According to hybrid DFT (HSE06), a C atom (bonded to 4 Si at 1.88 Å; 6.4 Å into the 4H-SiC from the interface at the Si face (0001) of 4H-SiC) in a stack of SiO2 on the polar faces of 4H-SiC (model 3) (remark: one small model of the interface) has a ground-state IAO charge of C of -1.06 e.
At the hybrid DFT (HSE06) level, an added C atom (bonded to 1 O at 1.20 Å and 1 Zn at 2.02 Å with an angle of 141°; 0.5 Å into the amorphous InGa3Zn2O8 from the interface) at C on O's site with added H (charge +4; spin moment 1 μB; 1.0 Å into the amorphous InGa3Zn2O8 from the interface) in a stack of amorphous HfO2 on amorphous InGa3Zn2O8 (remark: one small model of the interface; includes a wider rearrangement of the stack; atoms move off their sites; a lower structure may be missing) shows a ground-state IAO charge of C of -0.13 e.
At the hybrid DFT (HSE06) level, a C atom (bonded to 4 C at 1.54 to 1.55 Å; 1.2 Å into the diamond from the interface) in a stack of SiO2 on diamond(111) (remark: one small model of the interface) shows a ground-state IAO charge of C of -0.05 e.